| Formula | Space group | Case | Functional | Remark | Result |
|---|---|---|---|---|---|
| Ti2Ru6C | Fm-3m | - | DFT (r2SCAN) | - | DOS near E_F (about ±0.4 eV) 0.925 states/eV per atom |
| MgTi2Ir2Co2Al | P-4m2 | Zn on the Al site (Zn_Al), 1 of 4 replaced | PBEsol+DMFT | - | largest screened d-shell local moment in the paramagnetic phase 0.422 Bohr magnetons; largest instantaneous d-shell magnetic moment 1.577 Bohr magnetons |
| SiO2 | C2 | vanadium on the Si site (site 4 of 4), 12.5% V doping | DFT-PBEsol | - | net spin magnetic moment per cell 1 Bohr magnetons; largest atomic spin magnetic moment 0.754 Bohr magnetons |
| Ti4TaRu3Cu2 | Cm | neutral Ti-on-Ru antisite (Ti_Ru) (next to 3 Ta and 5 Ti), 30-site supercell, all Δμ = 0 relative to the elemental phases | DFT (r2SCAN) | - | formation energy E_f 1.79 eV |
| BaPd2Ge(11-20) surface | P63/mmc | slab thickness = 6.6 Å | DFT-PBEsol | - | DOS near E_F (about ±0.2 eV) 0.682 states/eV per atom |
| AuInTe2 | - | neutral Te-on-In antisite (Te_In) in a sheet, 32-site supercell, all Δμ = 0 relative to the elemental phases | r²SCAN+D3(BJ) | doubtful: it includes the strain energy of another functional's geometry | formation energy E_f 2.57 eV |
| Ti2InS | R-3m | - | MACE-MPA-0 (machine-learned potential) | - | C44 41.57 GPa; polycrystalline Poisson's ratio ν (Hill average) 0.311 |
| MgPt2Si2(1 0 0) surface | C2/m | slab thickness = 9.9 Å | DFT (r2SCAN) | - | mean distance to the closest neighbouring atom 2.467 Å; film thickness (nucleus to nucleus) 8.045 Å; shortest interatomic distance d_min 2.335 Å |